First-principles data

formula & space group & functional & bulk resistivity times mean free path along the axis where the product is largest [×10⁻¹⁶ Ω m²] & degree of spin polarization of the current [%] \\
\hline
Mn20Si12C & P2/m & r2SCAN & 32.2 & 56 \\